With r2SCAN, we obtain for Sn3Ga3La2 (Pmmm) a net spin moment of 0.00 μB/atom.
With r2SCAN+rVV10, we obtain for the (22-1) surface of Hg3TeS2 (Cc) a surface energy σ of 0.33 J m-2.